Calculated properties

Calculations on an ordered monolayer of the amine C12H27N (R-NH2 → RNH2*, R = dodecyl) on bare (110)-oriented RuO2 surface (2-molecule cell, 3.4 molecules/nm²) with optB88-vdW on rev-vdW-DF2 geometries (remark: this kind of calculation missed its lab check; r2SCAN+rVV10's magnetism here may be an artefact; such changes were mostly too negative; noisy by about 0.05 eV; without spin, though the layer may be magnetic) yield a Φ_coated − Φ_uncoated of -1.90 eV.

Calculations on an ordered monolayer of the thiol C8H18S (R-SH → RS* + ½ H2, R = octyl) on bare NiAl(110) (3.46 molecules per nm², 2 per cell) with rev-vdW-DF2 (remark: this kind of calculation missed its lab check; such changes were mostly too negative) yield a Φ_coated − Φ_uncoated of -1.07 eV.